Simulation summary

- Hg2ZnTe3 (P3m1): HSE12s computed Eg (direct) 0.533 eV
- S3SeSnZr (Cm, monoclinic), 2D sheet, 1-layer: HSE06+D3 computed Eg (direct) 1.661 eV
- I2In(001) surface (Pnna, orthorhombic), 5.5 Å thick film: HSE06 computed Eg (direct) 3.167 eV
- AuSbSr2(110) surface (Fm-3m, cubic), 11.0 Å thick film: HSE06 computed Eg (direct) 0.916 eV
- BeS2Zn(100) surface (Pmn21, orthorhombic), 10.8 Å thick film: SCAN computed Eg (direct) 3.598 eV
- NaSe(11-20) surface (P63/mmc, hexagonal), 11.6 Å thick film: PBEsol computed Eg (direct) 0.644 eV
- AlGa2Sb3(100) surface (Cmc21, orthorhombic), 19.4 Å thick film: HSEsol computed Eg (direct) 1.367 eV
- HSe2Ta (R3m, rhombohedral), 2D sheet, 3L: HSE06+D3 computed Eg (direct) 2.840 eV
- MgO3Ti (P-1, triclinic): r²SCAN computed Eg (direct) 4.033 eV; vs experimental value: MgO3Ti (geikielite, R-3): band gap = 3.7 eV
- CsHO (Pnma), (100) surface, 11.0 Å film: HSE06 computed Eg (direct) 3.935 eV
- Mg2Pb3S4Se(11-20) surface (R-3m, rhombohedral), 8.0 Å thick film: PBEsol (remark: doubtful: the cells may differ in a second way, such as a distortion that only some of them made, so their differences needn't come from the stated change) computed Eg (direct) 1.623 eV
- I2RbTl(10-10) surface (R-3m, rhombohedral), 8.7 Å thick film: r²SCAN computed Eg (direct) 2.968 eV
- AcOPZn(100) surface (P4/nmm, tetragonal), 6.1 Å thick film: HSE06 computed Eg (direct) 1.525 eV
- CoH3Sc(100) surface (Cmcm, orthorhombic), 6.9 Å thick film: HSE06 computed Eg (direct) 0.678 eV
- Cl2CuLi4N(100) surface (Immm, orthorhombic), 9.0 Å thick film: HSEsol computed Eg (direct) 0.598 eV
- BeTl2SiTe4, (100) film, about 8 Å thick (on the ordered crystal's own axes): PBEsol computed Eg (direct) 0.605 eV
- Br3CsPb(100) surface (Cmcm, orthorhombic), 8.9 Å thick film: HSE06 computed Eg (direct) 3.576 eV
- Ga6SSe3Te2 (Cm, monoclinic): HSE06+D3(BJ) computed Eg (direct) 2.035 eV
- CsNaTe (P4/nmm), (100) surface, 7.9 Å film: HSE06 computed Eg (direct) 2.299 eV
- Ba2BrInO3 (P4/nmm, tetragonal): N12-SX computed Eg (direct) 3.913 eV
- F5InTi (Imm2, orthorhombic): HSE06 computed Eg (direct) 2.973 eV, directional harmonic mean hole mass ⟨1/mh*⟩⁻¹ 0.910 m_e
- TiWO5 (Cm), (010) surface, 5.7 Å film: HSE06 computed Eg (direct) 3.758 eV
- CaO3Ti (R-3, rhombohedral): r2SCAN+rVV10 computed Eg (direct) 4.163 eV; vs experimental value: CaO3Ti (orthorhombic perovskite, Pnma): smallest direct gap = 3.5 eV (Gamma-Gamma, approximate)
- PdS6Ti2 (P-1, triclinic), 2D sheet, 3L: HSE12 computed Eg (direct) 1.638 eV
- As2STe2 (R-3m, rhombohedral), 2D sheet, 1-layer: HSE12s computed Eg (direct) 1.432 eV, directional harmonic mean hole mass ⟨1/mh*⟩⁻¹ 0.352 m_e
- LiZrRhSn (F-43m), (110) surface, 9.0 Å film: HSE06 computed Eg (direct) 0.285 eV
- Cs2SnCl3Br (I4mm), (100) surface, 13.7 Å film: HSE06 computed Eg (direct) 2.617 eV
- AgCuHgSiS4 (I-4), (100) surface, 8.3 Å film: HSEsol computed Eg (direct) 0.674 eV
- Br3Cs(11-20) surface (R-3m, rhombohedral), 6.4 Å thick film: HSE06 computed Eg (direct) 3.396 eV
- AgLaSe3Sr(001) surface (P21/m, monoclinic), 9.7 Å thick film: PBEsol computed Eg (direct) 1.211 eV
- AlSbTe3(010) surface (P21/m, monoclinic), 4.0 Å thick film: HSE12s computed Eg (direct) 2.267 eV
- Ca2Ge3O8 (C2/m): HSE06 computed Eg (direct) 5.410 eV